Ag1 Ba4 Pt1 (C2/m, #12) was studied in r2SCAN, where its mean atomic volume equals 49 Å^3/atom. cubic thallium manganese chloride was studied in EV93, where its net magnetic moment μ equals 0.0 Bohr magnetons per atom.